HSE gives an unbroken Si-O bond near the HfSiO₄-on-Si(001) interface (0.1 Å into the Si from interface 1, the upper (001) face of Si against HfSiO4, total charge 0, reaction: Si-O + H2 → Si-H + H-O) (remark: one path at one site in one model; not checked against measurements) an energy of the reaction-path starting point relative to the neutral site and H₂ at infinite separation of 0.27 eV, an ETS − E(site⁰) − E(H₂, gas) of 2.34 eV and a ΔEFS vs. neutral site + H₂(g) of 1.25 eV.
HSE predicts that O-vacancy defect near the interface of an amorphous La₂O₃ film on amorphous HfO₂ (0.5 Å into the amorphous La2O3 from interface 1, total charge 0, reaction: the O vacancy + H2 → 2 H on its cations) (remark: one path at one site in one model; the start was held apart, and is no minimum; the H2 is bound to the site; not checked against measurements) has an energy of the reaction-path starting point relative to the neutral site and H₂ at infinite separation of 0.29 eV.
RPBE gives an O vacancy near the interface of SiO2 on the polar faces of 4H-SiC (1.2 Å into the amorphous SiO2 from interface 2, the C face, (000-1), of 4H-SiC against SiO2, total charge 0, reaction: among the atoms of Si-Si + H2, a step that breaks H-H and forms Si-H and Si-H) (remark: one path at one site in one model; not checked against measurements) an energy of the reaction-path starting point relative to the neutral site and H₂ at infinite separation of 0.12 eV and a ΔEFS vs. neutral site + H₂(g) of -1.30 eV.
r²SCAN gives missing O atom near the interface of a HfO₂ film on Si(001) (1.1 Å into the amorphous HfO2 from interface 1, the upper (001) face of Si against HfO2, total charge 0, reaction: the O vacancy + H2 → 2 H on its cations) (remark: one path at one site in one model; the bonds that change differ from those named; the reactants have a lower arrangement; not checked against measurements) an energy of the reaction-path starting point relative to the neutral site and H₂ at infinite separation of 0.40 eV.
HSE gives O vacancy in the vicinity of the a-SiO₂/a-HfO₂ interface (model no. 2) (2.6 Å into the amorphous HfO2 from interface 1, total charge 0, reaction: the O vacancy + H2 → 2 H on its cations) (remark: one path at one site in one model; not checked against measurements) an energy of the reaction-path starting point relative to the neutral site and H₂ at infinite separation of 0.70 eV and an ETS − E(site⁰) − E(H₂, gas) of 1.32 eV.
RPBE gives a regular Si-O bond near the interface of SiO2 on Si0.5Ge0.5(001) strained to Si (0.8 Å into the amorphous SiO2 from interface 1, total charge 0, reaction: Si-O + H2 → Si-H + H-O) (remark: one path at one site in one model; not checked against measurements) an energy of the reaction-path starting point relative to the neutral site and H₂ at infinite separation of 0.15 eV, an ETS − E(site⁰) − E(H₂, gas) of 3.18 eV and a ΔEFS vs. neutral site + H₂(g) of 2.54 eV.